{"formula": "ScZnGa2", "sg": "P4/mmm", "case": "(101) surface", "xc": "r2SCAN", "work function [eV]": 4.1}
{"formula": "orthorhombic Y₃Cu₂(041) surface", "sg": "Cmmm", "xc": "r2SCAN", "work function [eV]": 3.2}
{"formula": "tetragonal Fe₅Al₆(001) surface", "sg": "I4/mmm", "xc": "r2SCAN", "work function [eV]": 3.5}
{"formula": "orthorhombic ZnRuO₄(010) surface", "sg": "Cmmm", "xc": "r2SCAN", "work function [eV]": 6.7}